Simulation summary

Q: What does r²SCAN give for MgAgAs-type ScAuSn (300 K)?
A: The cubic-to-harmonic force ratio in percent at classical thermal displacements is 17, the percentage of the inverse lifetime of heat-carrying phonons due to four-phonon collisions is 5 and the wave-like tunneling share of κL in percent is 1.

Q: What does r2SCAN + SOC give for CaCuBi [P6₃/mmc] (remark: The undoped crystal's own electrons and holes change the coefficient by 10 μV/K or more up to 10²⁰ per cm³ at 300 K, up to 10²⁰ at 600 K and up to 10²⁰ at 900 K, and the second set's often at heavier doping and lower temperature too. Those values, of which some even have their sign reversed, hang on the overlap, and on giving electrons and holes the same relaxation time. r2SCAN can close a real gap)?
A: The σa/τ (undoped, 300 K) is 30 ×10¹⁸ per Ω m s, the σa/τ (undoped, 600 K) is 33 ×10¹⁸ per Ω m s, the σa/τ (undoped, 900 K) is 38 ×10¹⁸ per Ω m s, the conductivity-to-relaxation-time ratio (undoped, c direction, 300 K) is 5.6 ×10¹⁸ per Ω m s, the conductivity-to-relaxation-time ratio (undoped, c direction, 600 K) is 6.6 ×10¹⁸ per Ω m s and the conductivity-to-relaxation-time ratio (undoped, c direction, 900 K) is 8.9 ×10¹⁸ per Ω m s.

Task: estimate the r2SCAN+rVV10 and r2SCAN result for Ba₂SnS₄ [Ama2].
Answer: elastic stiffness constant C44 16.3 GPa, elastic stiffness constant C55 15.4 GPa and elastic stiffness constant C66 18.4 GPa

Task: estimate the r2SCAN+rVV10 and r2SCAN result for Sr₂P₇I [P2₁3] (remark: signs depend on the cell's orientation).
Answer: piezoelectric charge coefficient d14 11.9 pC/N